Task: estimate the HSE06-D3(BJ)//r²SCAN+rVV10 with a ωB97M-V cluster correction result for the reaction O-Cu(acac)* + N2H4 → O-Cu(NHNH2)* + Hacac (co-reactant's ligand exchange; following O-H* + Cu(acac)2 → O-Cu(acac)* + Hacac; the grafted Cu is bonded to one O of the surface) on α-cristobalite SiO2(101) surface with a single-silanol density of 4.9 nm⁻² (1.63 nm² supercell) (remark: not checked against measurements).
Answer: energy of adsorption before reaction, with negative values for bound states -1.38 eV, ΔE_rxn from the separated reactants to the separated products 0.63 eV, energy change from separated reactants to products still adsorbed on the surface 0.47 eV and desorption energy of the gas-phase product 0.16 eV

Task: estimate the HSE06-D3(BJ)//r²SCAN+rVV10 with a CCSD(T) cluster correction result for the etch step (*N)3Si(NH2) + HF(g) → (*N)2SiF(NH2) + *NH (HF breaking the Si-N back bond) on β-Si3N4(10-10) slab capped with 4.5 NH2/nm² and 4.5 NH/nm² (cell area 1.32 nm²) (remark: not checked against measurements).
Answer: energy change on adsorption of the intact reactant (negative if bound) -0.81 eV and ΔE_rxn from isolated reactants to product -0.40 eV